DFT results

FeNi₂ [Cmmm, #65]; MACE-MPA-0 (machine-learned potential); relative energy vs. I4/mmm ordering: -15.15 meV per atom
Sn₃SSe₂ [Cmcm, #63]; PBEsol; relative energy vs. I4/mmm ordering: -0.629 meV per atom
PtNi₂ [Cmcm, #63]; WC (remark: doubtful: it includes the strain energy of another functional's geometry); relative energy vs. I4/mmm ordering: -36.45 meV per atom
ordered PbS₀.₇₅Se₀.₂₅ [Pmmm, #47]; SevenNet-l3i5 (machine-learned potential); relative energy vs. I4/mmm ordering: -0.607 meV per atom
Hf₂NbN₃ [Cmmm, #65]; PET-OMAD-S (machine-learned potential); relative energy vs. I4/mmm ordering: 5.369 meV per atom
HfZr₂TiN₄ [Cccm, #66]; MS2 (remark: doubtful: it includes the strain energy of another functional's geometry); relative energy vs. I4/mmm ordering: -8.866 meV per atom
CoNi₂Si₆ [Cmcm, #63]; GFN1-xTB (tight binding) (remark: doubtful: it relaxed to a cell whose proportions differ from the given one's by over 8%); relative energy vs. I4/mmm ordering: -15.29 meV per atom
HfTa₂C₃ [Cmmm, #65]; LDA (remark: doubtful: it includes the strain energy of another functional's geometry); relative energy vs. I4/mmm ordering: -4.697 meV per atom
YSc₂AlN₄ [I4̄m2, #119]; PET-OMAD-S (machine-learned potential); relative energy vs. I4/mmm ordering: 34.01 meV per atom
Hf₃CN₂ [Cmcm, #63]; vdW-DF-cx (remark: doubtful: it includes the strain energy of another functional's geometry); relative energy vs. I4/mmm ordering: -5.111 meV per atom
Pb₃S₂Te [Cmmm, #65]; PBE0 (remark: doubtful: it includes the strain energy of another functional's geometry); relative energy vs. I4/mmm ordering: 5.180 meV per atom
SnCd₂F₆ [Cmmm, #65]; r2SCAN0 (remark: doubtful: it includes the strain energy of another functional's geometry); relative energy vs. I4/mmm ordering: -0.404 meV per atom
Pb₃STe₂ [Cmcm, #63]; PBEsol0 (remark: doubtful: it includes the strain energy of another functional's geometry); relative energy vs. I4/mmm ordering: -4.010 meV per atom
Co2NiSi6 [Cmcm]; PBEsol (remark: doubtful: it includes the strain energy of another functional's geometry); relative energy vs. I4/mmm ordering: -3.232 meV per atom
PtPd₂ [Cmmm, #65]; r2SCAN+SOC (remark: doubtful: it includes the strain energy of another functional's geometry); relative energy vs. I4/mmm ordering: -9.738 meV per atom